Computed values

With r2SCAN+rVV10, we obtain for H2O2/OH:4H-SiC(0001), with each top-layer Si bonded to a single OH (associative (non-dissociative) adsorption at 1.02 nm⁻²) (remark: an idealized termination) a sum of the net atomic Bader charges over the adsorbate of 0.00 e and a vacuum level shift ΔE_vac due to adsorption of 0.68 eV.

Calculations on the etch step I(g) → I (on its neighbour Si), with the surface's Si-Si parted (the first reaction of I• near the Si-Si chain bond of (*Si)(*SiH)2SiI) on Si(110) terminated with one H per outermost Si atom (1.25 nm² supercell) with rev-vdW-DF2//r2SCAN+rVV10 (remark: r2SCAN+rVV10 missed its lab check on barriers; a barrierless path may exist; another bond may react more easily; semilocal DFT tends to lower or remove radicals' barriers; without the halogen atom's spin-orbit coupling) yield a relative energy of the transition state, with the separated reactants as zero of -0.36 eV.

With RPBE//rev-vdW-DF2, we obtain for the dissociation of adsorbed CH3C(C)CH into adsorbed CH3C(C)C and H on Ru(0001) (remark: not checked against measurements) a ΔEr (each adsorbed species calculated separately) of 0.14 eV.

Calculations on an isolated P adatom on single-layer MoS2 with transition-state theory on HSE06//r2SCAN+rVV10 with r2SCAN+rVV10's prefactor (remark: the same calculation in r2SCAN+rVV10 missed its lab check on barriers) yield a hopping rate per path in the easiest direction at 25 °C of 110 s⁻¹, a hopping rate per path in the easiest direction at 100 °C of 11000 s⁻¹, a hopping rate per path in the easiest direction at 250 °C of 1.9e+06 s⁻¹ and a hopping rate per path in the easiest direction at 400 °C of 3.4e+07 s⁻¹.

With DD-PBE0 on HSE06 geometries, we obtain for a defect pair of a N vacancy and a P atom occupying a N lattice site (VN–PN) in wurtzite GaN [P63mc, No. 186] (charge 0, spin 1/2, about Cs symmetry, nucleus: Ga with 4 N at 1.94 to 1.96 Å, 5.57 Å from the atom with the most spin, mean of 2 alike) a ⁶⁹Ga quadrupolar coupling constant CQ of 5.42 MHz and a Voronoi atomic spin population ρ of 0.005 electrons.

Calculations on Ta at an interstitial site (Ta(i)) in baddeleyite-type HfO2 (N↑ − N↓ equivalent to 0 μB at q = +1 and 1 μB at q = 0) with HSE06 hybrid DFT (remark: the host also self-traps holes; such energies were too low in their lab check) yield a vertical optical emission energy, defect to valence band, charge 0 before capture of 3.81 eV.

Calculations on the reaction TaCp(CO)* → Ta(Cp)* + CO* on Al-terminated Al3Ta(110) with RPBE//rev-vdW-DF2 (remark: a much lower path may exist; an earlier saddle may be higher) yield an activation barrier relative to the adsorbed reactant of 1.67 eV.

With one-shot HSE06 on r2SCAN+rVV10 orbitals and geometries, we obtain for a substrate-free ZrO2 film 3 cation layers thick, cut parallel to the (100) plane of the antipolar Pbca crystal (orientation given in the axes of a 10.1 × 5.3 × 5.1 Å cell, both faces clean) (remark: this method missed its lab check; it may have no barrier to the lower form; only metastable; the k-mesh can miss a band edge) an ionization energy from the bulk VBM at the surface with the higher vacuum level of 8.68 eV and a bulk-referenced ionization potential on the side with the lower vacuum level of 8.34 eV.

With ωB97X-D3(BJ), we obtain for the reactant-complex minimum on the gas-phase potential energy surface for Hf(CH3CH2NCH3)4 + SiH3OH → Hf(CH3CH2NCH3)3(OSiH3) + CH3CH2NHCH3 (singlet; second reactant: a molecular model of a lone silanol, in its smallest model; surface modeled: silica) an entropy relative to the separated reactants at 298 K and 1 bar of -211.4 J/(mol K), a d(N–Si) of the additional bond between the reactants of 2.00 angstrom, a Mayer bond order (MBO) of the additional N–Si bond linking the reactants of 0.60 and a total Hirshfeld charge of the reactant 1 fragment of 0.13 e.

With HSE06 hybrid DFT, we obtain for oxygen vacancy with incorporated fluorine near the interface between amorphous HfO2 and the amorphous SiO2 beneath it (d_int = 1.2 Å (in a-HfO2, from interface #1)) (remark: one site in one model; a nearby site is lower; a lower state of another sort isn't counted; a lower structure may be missing; includes a wider rearrangement of the stack; not checked against measurements) a binding energy (positive if bound) relative to interstitial F 4.7 Å into the amorphous HfO2, Fermi level at the VBM of amorphous HfO2 of -0.83 eV and an Eb (positive if bound) vs. interstitial F 4.7 Å into amorphous HfO2, EF at mid-gap of amorphous HfO2 of 1.99 eV.

With rev-vdW-DF2, we obtain for the reaction NbCp(CO)2* → Nb(CO)2* + (Cp)* on Si-terminated NbSi2(10-12) (remark: a much lower path may exist; DFT didn't follow the whole path) a transition-state Nb–C bond length for the bond being broken of 2.68 angstrom, a magnitude of the imaginary frequency at the transition state in the rigid-slab approximation of 47 cm⁻¹, a total net Bader charge of the adsorbed species in the TS geometry of -0.20 e and a zero-point energy correction to the forward activation energy of -0.07 eV.

With a collision-limit estimate on CCSD(T)//PBE0-D3(BJ), we obtain for the gas-phase reaction TaF → Ta + F (remark: not checked against measurements; spin-orbit coupling is treated only roughly; the program warned about an electronic state) a log10(k∞,max/s⁻¹) at 200 °C of -45.3, a log10(k∞,max/s⁻¹) at 300 °C of -34.7 and a log10(k∞,max/s⁻¹) at 400 °C of -27.3.

Calculations on the reaction Zn(OiPr)* + iPrOH(g) → Zn(OiPr)2* + H* (on O) at a top Zn atom (originally bonded to 3 O) on bare (10-10) face of hexagonal wurtzite ZnO (1.34 nm² supercell) with r2SCAN+rVV10 (remark: not checked against measurements) yield a reaction energy ΔE for taking up the ligand of -1.69 eV.

With r2SCAN meta-GGA, we obtain for a Zn atom (bonded to 4 O at 1.92 to 2.15 Å) in low-density amorphous InGaZnO4 (4.75 g/cm³) (quenched, defect-free, sample ID 7) (remark: such values missed their lab check; a learned potential made the glass) an electric quadrupole interaction constant C_Q(⁶⁷Zn) of 26.9 MHz and an asymmetry ηQ of the quadrupole coupling tensor of 0.85.

With r2SCAN with HSE06 band edges, we obtain for a Co substitutional (CoC) in cubic diamond (C) (remark: this method missed its lab check) a max. stable charge state q of 1 e and a lowest stable net charge of -2 e.

Calculations on a freestanding (-111)-oriented monoclinic HfO2 (P21/c) thin film with a thickness of 6 cation layers (no surface passivation, Nd incorporated on Hf sites of the uppermost cation layer, 2 per 44 Å² cell along with 1 oxygen vacancy) with LDA on r2SCAN+rVV10 geometries (remark: the same calculation in r2SCAN+rVV10 missed its lab check) yield a segregation energy from the film's middle (negative if favorable) of -1.407 eV per Nd.

Calculations on an O atom (neighbours Ga at 1.82 Å (which has 4 O), Zn at 2.01 Å (5 O), In at 2.03 Å (5 O)) in a-InGaZnO (In:Ga:Zn = 4:2:3) (undefected host, quenched structure no. 4, broadening width 1 eV, energies corrected to reproduce the experimental peak in ZnO) with LAK with a full core hole on r2SCAN geometries (remark: not checked against measurements; a learned potential made the glass) yield an O K-edge XANES peak height (absolute cross section, peak 1 of 2) of 1.04 Mb and an O K-edge XANES peak height (absolute cross section, 2nd of 2 peaks) of 0.49 Mb.

Calculations on substitutional Ta on the Ru site at the Σ5(310)[001] symmetric tilt grain boundary of CsCl-type RuAl (areal solute density 3.55 atoms/nm²) with r2SCAN meta-GGA yield a minimum Ta-Ru distance of 2.53 angstrom, a minimum Ta-Al distance of 2.69 angstrom, a shortest Ta–Ta interatomic distance of 2.98 angstrom and a Δδn (normal expansion, relative to clean GB) of 0.19 angstrom.

With r2SCAN+rVV10, we obtain for the reaction Si-O + NH3 → Si-NH2 + H-O of one molecule with one Si-O bond in F-doped silicon oxide (SiOF) with 7 at.% F (amorphous Si36F8O68 model) (in the reactant complex for cleavage of one typical Si–O bond (length 1.62 Å, Si–O–Si angle 141°, Si center bound to 4 O, departing O to 2 Si)) (remark: the glass is a bond-switching model) a net atomic charge on the attacked Si (Bader) of 3.27 e, a Bader effective charge of the departing O atom of -1.63 e, a QTAIM charge of the molecule's N atom of -1.20 e and a Bader effective charge of the H atom that undergoes transfer of 0.40 e.

With r2SCAN+rVV10, we obtain for a rutile TiO2 supercell (8 formula units) with 6 Zr substituting for Ti (space group Cm, single quasi-random configuration, relaxed stress-free cell, referred to ideal rutile axes with a ≤ b) (remark: not checked against measurements) a unit-cell edge length a of 4.799 angstrom, a unit cell parameter b of 4.799 angstrom, a c lattice parameter of 3.181 angstrom, a volume per formula unit of 36.63 Å3 and a largest cell-angle deviation Δθ_max from 90° of 0.4 deg.

With r2SCAN+rVV10, we obtain for the band of the O-H stretch of weakly hydrogen-bonded OH bonded to Si (one mode per cell) at the reacting site before the step O-H* + O-Hf(NEtMe)3* → (O)2Hf(NEtMe)2* + HNEtMe (earlier: Hf(NEtMe)4 binds at O-H and loses NEtMe as HNEtMe) on amorphous SiO2 with 4.1 OH/nm² (1.5 nm² surface cell) (remark: such values missed their lab check in r2SCAN+rVV10; one small patch, and a learned potential made the glass) a harmonic frequency of 3735 cm⁻¹ and an ω_harm (D in place of H) of 2719 cm⁻¹.

With scalar-relativistic r2SCAN, we obtain for an isolated pair of neutral Sc and Ti atoms (lowest electronic state found, positive if the Ti end is positive) a dipole moment at a separation of 0.2 Å of -0.65 D, a dipole moment at a separation of 0.25 Å of -0.77 D, a dipole moment at a separation of 0.3 Å of -0.86 D, a dipole moment at a separation of 0.35 Å of -0.66 D, a dipole moment at a separation of 0.4 Å of -0.59 D and a dipole moment at a separation of 0.45 Å of -0.58 D.

With PBEsol on r2SCAN geometries, we obtain for one extra Ga atom in carbon-doped silicon oxide (SiCOH) with a 1:3 methyl-to-Si ratio (averaged over the lowest-energy site in each cell) (remark: not checked against measurements; the glass is a bond-switching model; inside a band) an ε(+2/+1) − Ev of -0.38 eV.

Calculations on the electron-induced heterolytic dissociation GeH2(NH3) → GeH2⁻ + NH3⁺ in the gas phase with ωB97M-V//ωB97X-D3(BJ) (remark: not checked against measurements) yield a thermochemical threshold at 0 K of 9.98 eV.